Simulation summary

Crystal, Space group, Case, Functional, Remark, net spin within the atom's Voronoi cell [electrons]
diamond cubic Si, Fd-3m, "C-Sn pair (C_{i}–Sn_{Si}), charge +1, spin 1/2, about Cs symmetry, nucleus: Si with 1 C at 1.78 Å and 3 Si at 2.31 to 2.65 Å, 1.78 Å from the atom with the most spin", DD-PBE0 on HSE06 geometries, sensitive to the k-mesh, 0.012